Compound & Case & Functional & Remark & Ionic polarization calculated from formal charges [μC/cm²] \\
\hline
perovskite-type BaTiO₃ in which calcium replaces 1 of the barium atoms and hafnium replaces 1 of the titanium atoms in 8 formula units & one quasi-random cell, stress-free, space group R3m, pseudocubic axes a ≤ b ≤ c & r2SCAN+rVV10 & not checked against measurements; the cell is polar, so this may be a frozen ferroelectric's response; includes local shifts around the defects & 22.9 \\
8-formula-unit SrTiO₃ perovskite supercell with 4 Ba substituted for Sr & one quasi-random cell, (110) film at -2% biaxial strain, space group Ama2, pseudocubic axes a ≤ b & DFT (LDA) & not checked against measurements; for one orientation of the dopants; the cell is polar, so this may be a frozen ferroelectric's response; omits the quantum motion that keeps real SrTiO3 non-polar; includes local shifts around the defects & 12.8 \\
rutile TiO2 with 1 Sb for Ti and 1 N for O in 16 formula units & lowest arrangement found, stress-free, space group Fmm2, the ideal rutile cell's axes a ≤ b & DFT (LDA) & not checked against measurements; functionals disagree on whether it's polar; the cell is polar, so this may be a frozen ferroelectric's response; undoped rutile TiO2 comes out much too soft; includes local shifts around the defects & 2.5 \\
8-formula-unit BaTiO₃ perovskite supercell with 4 Pb substituted for Ba & one quasi-random cell, stress-free, space group P42mc, pseudocubic axes a ≤ b ≤ c & DFT (PBEsol) & not checked against measurements; the cell is polar, so this may be a frozen ferroelectric's response; includes local shifts around the defects & 39.4 \\
Pb-substituted Ruddlesden-Popper Sr₄Ti₃O₁₀ (1 Pb on Sr sites per 2 f.u.) & stress-free, space group P1, the ideal Ruddlesden-Popper cell's axes a ≤ b & DFT (LDA) & not checked against measurements; the cell is polar, so this may be a frozen ferroelectric's response; includes local shifts around the defects & 4.5 \\
MgO:Be (rock salt, 4 Be_Mg in 16 f.u.) & one quasi-random cell, (111) film clamped to the lattice of NbN, space group P1, pseudocubic axes a ≤ b ≤ c & DFT (PBEsol) & not checked against measurements; the rock-salt cell is probably only metastable; the rock-salt cell is far from its ideal form; for one orientation of the dopants; the film keeps a shear from its dopants' order; includes local shifts around the defects & 26.0 \\
rutile TiO2 with 2 Ga for Ti and 1 O vacancy in 8 formula units & lowest arrangement found, (101) film clamped to the lattice of RuO2, space group P1, the ideal rutile cell's axes & DFT (PBEsol) & not checked against measurements; for one orientation of the dopants; the film keeps a shear from its dopants' order; undoped rutile TiO2 comes out much too soft; includes local shifts around the defects & 11.5 \\